Within r²SCAN+rVV10, neutral interstitial gallium ($\mathrm{Ga_{i}}$) in tetragonal La$_2$Pt$_3$NiGa$_4$ (space group P-4m2, No. 115) (30-atom cell, from the pure elements) is found to have an energy of formation of 0.73 eV.

Neutral interstitial tantalum ($\mathrm{Ta_{i}}$) in tetragonal Sr$_2$TaNbO$_6$ (space group P4/mmm, No. 123) (30-atom cell, from the pure elements) was studied in hybrid DFT (HSE06) (remark: doubtful: it includes the strain energy of another functional's geometry), where its energy of formation equals 7.97 eV.

Within hybrid DFT (HSE06), a neutral missing niobium atom (VNb) (next to 7 Mn, 6 Nb and 1 Ru) in orthorhombic Nb$_6$Mn$_5$Ru (space group Immm, No. 71) (24-atom cell, from the pure elements) (remark: doubtful: it includes the strain energy of another functional's geometry) is found to have an energy of formation of 4.37 eV.

Within vdW-DF, a neutral missing indium atom (VIn) (9-fold site) in trigonal Y$_3$AgIn$_5$ (space group P31m, No. 157) (27-atom cell, from the pure elements) (remark: doubtful: it includes the strain energy of another functional's geometry) is found to have an energy of formation of 0.50 eV.

Neutral antisite bismuth on the selenium sublattice (BiSe) in tetragonal ScBiSe (space group P4/nmm, No. 129) (24-atom cell, from the pure elements) was studied in DFT-PBEsol, where its energy of formation equals 2.03 eV.

Within hybrid DFT (HSE06), a neutral missing iron atom (VFe) in cubic FePd$_7$ (space group Fm-3m, No. 225) (32-atom cell, Fe-rich) (remark: doubtful: it includes the strain energy of another functional's geometry) is found to have an energy of formation of 1.86 eV.

Within hybrid DFT (HSE06), a neutral missing tellurium atom (VTe) (next to 1 Cd, 2 Mg and 1 Zn) in orthorhombic Mg$_2$CdZnTe$_4$ (space group Amm2, No. 38) (48-atom cell, from the pure elements) is found to have an energy of formation of 3.16 eV.

A neutral interstitial oxygen atom ($\mathrm{O_{i}}$) in tetragonal Ir$_8$Pt (space group I4/mmm, No. 139) (27-atom cell, Ir-rich) was studied in vdW-DF2 (remark: doubtful: it includes the strain energy of another functional's geometry), where its energy of formation equals 4.33 eV.

Within PET-OMat-S (machine-learned potential), a neutral missing copper atom (VCu) in cubic TiRhCuSn (space group F-43m, No. 216) (32-atom cell, from the pure elements) is found to have an energy of formation of -0.35 eV.

Within hybrid DFT (HSE06), a neutral Y interstitial in YPdGa2Al4 (space group P4/mmm) (32-atom cell, from the pure elements) (remark: doubtful: it includes the strain energy of another functional's geometry) is found to have an energy of formation of 2.71 eV.

A neutral missing manganese atom (VMn) in cubic Cs$_2$TlMnCl$_6$ (space group Fm-3m, No. 225) (40-atom cell, from the pure elements) was studied in DFT (r2SCAN), where its energy of formation equals 3.53 eV.

Within hybrid DFT (HSE06), a neutral interstitial oxygen atom ($\mathrm{O_{i}}$) in orthorhombic Ba$_3$Sr$_2$Ca (space group Cmmm, No. 65) (24-atom cell, from the pure elements) (remark: doubtful: it includes the strain energy of another functional's geometry) is found to have an energy of formation of -5.11 eV.